DFT results

compound & symmetry & system & theory & result \\
\hline
monoclinic hafnium(IV) oxide & P21/c & F(O) defect, O site with CN = 3, net defect charge +1 e & DFT (PBEsol) & distance between F and its nearest O neighbour 2.47 angstrom; spring constant for stretching between fluorine and the closest oxygen atom 3.7 eV/Å²; d(F–O) for the 2nd closest O atom 2.53 angstrom; F–O stretching force constant for the 2nd nearest O atom 3.4 eV/Å² \\
α-aluminum(III) oxide & R-3c & F(O) defect, net charge -1, off-centre F in the optimised geometry, akin to an interstitial with an adjacent vacancy & DFT (PBEsol) & d(F–O) for the 2nd closest O neighboring F or its starting site 2.28 angstrom; F–O stretching force constant for the 2nd nearest O atom among the neighbors of F and of its initial site 6.0 eV/Å²; fluorine–oxygen separation (3rd closest O atom neighbouring F or its initial position) 2.29 angstrom; F–O stretching force constant for the 3rd nearest O among the neighbors of F and of its initial site 6.4 eV/Å²; fluorine–aluminum separation (3rd closest Al atom neighbouring F or its initial position) 2.37 angstrom; F–Al stretching force constant for the 3rd nearest Al among the neighbors of F and of its initial site 0.1 eV/Å² \\